Computed values

crystal	space group	method	result
tetragonal VMo(102) surface	#129	DFT-PBE	E<sub>vac</sub> − E<sub>F</sub> 4.58 eV
tetragonal YCuOSe(103) surface	#129	r²SCAN+rVV10	γ<sub>surf</sub> 0.98 J/m2